Simulation summary

| Formula | Symmetry | System | Functional | Result | lab value |
|---|---|---|---|---|---|
| alpha-Fe2O3 | - | - | DFT-HSE06 | calculated least direct gap 3.45 eV | smallest direct gap = 2.58 eV (corundum, photoelectrochemical spectral response) |
| As2 Ce1 Li2 | P-3m1 | - | DFT-r2SCAN | formation energy -1.15 eV/atom | - |
| Hg3ZnS4 | P-43m | - | G₀W₀@r2SCAN, before the exciton | calculated band gap by G0W0, before the exciton 0.93 eV | - |
| tetragonal BaMoO4 | - | gap: HSE06, wavelength: 589, thickness: 500 | an independent-particle absorption spectrum (r2SCAN+U, shifted to HSE06's gap) | calculated height of the onset of absorption above the band gap 0.10 eV; refractive index at 589 nm 1.98; birefringence at 589 nm 0.032 | - |
| Cu2 K1 Nb1 S4 | Ama2 | - | DFT-HSE06 | calculated band gap 2.68 eV | - |
| F6 Te1 | R-3 | - | diffusion Monte Carlo on cohesion (with LDA's fixed nodes) | cohesive energy by diffusion Monte Carlo 3.02 eV per atom | - |
| C12H7O3F | P-1 | - | HSE06+D3 | calculated band gap 3.76 eV | - |
| Co2 K1 Se3 | P21/m | - | r2SCANh | formation energy -0.65 eV/atom | - |